Crystal & Symmetry & observed & Method & Result \\
\hline
AcWN3 & R3c & - & DFT (r2SCAN) & E$_f$ -1.20 eV/atom \\
CaCl2-type CaBr$_2$ & Pnnm & formation enthalpy = -682.8 kJ/mol, or -2.359 eV/atom & r2SCAN+rVV10 & E$_f$ -2.29 eV/atom \\
BaMg$_2$PbSn & P4/nmm & - & r2SCAN+rVV10 & computed energy band gap 0.00 eV \\
rhombohedral Cr$_2$S$_3$ & - & Cr2S3 (phase not stated): formation enthalpy = -432.3 kJ/mol, or -0.8961 eV/atom (298.15 K) & r2SCAN+rVV10 & E$_f$ -1.06 eV/atom \\